DFT results

Crystal	Space group	Case	Method	Remark	Result
Al4B4N4AsP3	P-6m2	-	PBE+D3(BJ)	-	ΔH_f -0.4 eV per atom
Ba4Zr2HfPbO12	I4/mmm, no. 139	-	r2SCAN	-	ΔH_mix relative to Ba2ZrPbO6 (P4/mmm) and Ba2ZrHfO6 (P4/mmm) -4.895 meV atom⁻¹
Ge4SSe2Te	Pm	-	LDA	-	B_0 45 GPa
CaZnF4 (0 1 0) surface	Cmmm, no. 65	3.5 Å film	PBEsol	-	EA 2.9 eV
IrCuAl4	I422, no. 97	Zn substitutional on Al, 1 in 16	r2SCAN	-	density of electronic states g(E) within roughly 0.4 eV on either side of the Fermi level 0.372 states/eV per atom
CsLuS2 (11-20) surface	P63/mmc, no. 194	9.9 Å film	PBEsol+D3	-	EA 1.7 eV
diamond (C)	-	(1 1 1) facet, 8.2 Å film, hydrogen-capped	rSCAN	-	ionisation energy 3.8 eV
ordered SnS1.4Se0.6	P3m1, no. 156	As substitutional on S (site 6 of 7), 14.3% As	PBE+D3(BJ)	-	cell parameter a 3.706 Å; unit-cell edge length c 29.82 Å; average distance from the dopant site to its 3 nearest neighbors 2.818 Å; ΔV/V (per-atom volumes) 0.941 %
Mo3B2 (1 0 0) surface	P4/mbm, no. 127	6.0 Å film	LDA	-	density of electronic states g(E) within roughly 0.2 eV on either side of the Fermi level 0.518 states/eV per atom
GaAlNP (11-20) surface	R3m, no. 160	3.5 Å film	PBE+D3(BJ)	doubtful: it includes the strain energy of another functional's geometry	surface formation energy 0.7 J m⁻²
K2BrCl	P4/mmm	neutral Br vacancy, 32-atom cell, from the pure elements	PET-OMat-S (machine-learned potential)	-	formation energy E_f 3.6 eV
Cd2PCl (11-20) surface	P3m1, no. 156	8.6 Å film	HSE03	-	calculated minimum direct band gap 1.461 eV
HfTaSSe3	Cm, no. 8	-	r²SCAN+D3(BJ)	doubtful: it includes the strain energy of another functional's geometry	ΔH_f -1.3 eV per atom
MnZnAl4Te8	P1, no. 1	neutral Li in an interstitial position, 28-atom cell	PBEsol	-	max. displacement of host atoms 0.269 Å
CdInAlO4 (11-20) surface	R3m, no. 160	5.0 Å film	PBE	-	calculated minimum direct band gap 1.082 eV
ordered Al0.75Ga0.25Te0.5Se0.25S0.25	-	two-dimensional (2D) nanosheet	PBEsol	-	average nearest-neighbour interatomic distance 2.455 Å; thickness between the outermost atoms 5.176 Å; cell parameter a 7.713 Å; b 13.30 Å; average distance from Ga to its 4 nearest neighbors 2.564 Å; average distance from Al to its 4 nearest neighbors 2.521 Å